InAlO₃ in P6₃/mmc by r²SCAN -> effective mass of electrons 0.29 m_e
SnGe₃S₄ in Pm, with the lattice vectors of SnGe₃Se₄ by DFT-LDA -> effective mass of electrons 0.33 m_e
GeSi3O8 in Fmm2 by revPBE -> effective mass of electrons 0.62 m_e
LaScAl₂O₆ in P4/mmm, with the lattice vectors of LaYAl₂O₆ by RPBE -> effective mass of electrons 0.90 m_e